At the DD-r2SCANH with spin-orbit coupling level, NaGaGeSe4 (I-4) shows an excess of the least direct gap over the band gap by DD-r2SCANH of 0.24 eV.
At the r2SCAN+rVV10 level, InTeBr (P3m1) shows a formation energy of -0.65 eV per atom.